| crystal | space group | theory | remark | mixing enthalpy with respect to P-4m2 La2Pt3ZnSn4 and P-4m2 La2Pt3HgSn4 [meV per atom] |
|---|---|---|---|---|
| La4Pt6ZnHgSn8 | I-42m | optPBE-vdW | doubtful: the cell and its end members may not have kept one structure | -2.151 |